First-principles data

With PET-MAD, on structures that it relaxed and DFT didn't, we obtain for a (131) slab of lanthanum nickel germanide LaNiGe2 (Cmcm) (remark: on (131), nearest to Ni) a MLIP energy of adjacent coadsorbed CH4 fragments (MLIP-relaxed structures) of 0.01 eV.
Calculations on a (101) slab of holmium cobalt carbide HoCoC (P42/mmc) with PET-MAD, on structures that it relaxed and DFT didn't (remark: on (101), C next to Ho, H to Co and Ho) yield a MLIP energy of adjacent coadsorbed CH4 fragments (MLIP-relaxed structures) of 0.03 eV.
With PET-MAD, on structures that it relaxed and DFT didn't, we obtain for a (10-10) slab of lanthanum nickel aluminum sulfide La3NiAlS7 (P63) (remark: on (10−10), C next to Ni, H to S) a MLIP energy of adjacent coadsorbed CH4 fragments (MLIP-relaxed structures) of 0.72 eV.
With PET-MAD, on structures that it relaxed and DFT didn't, we obtain for the (11-20) surface of Ta2V3Si (P63/mmc) (remark: on (11−20), next to Ta and V) a MLIP energy of adjacent coadsorbed CH4 fragments (MLIP-relaxed structures) of -1.60 eV.